First-principles data

an O vacancy in amorphous InGaZnO4 (cooled at 3 K/ps), 168-atom sample no. 8 / DD-PBE0 (remark: a learned potential made the glass; not checked against measurements; corrected for the glass's own relaxation) / effective long-range hopping barrier with the deepest site as energy zero, charge +2 1.78 eV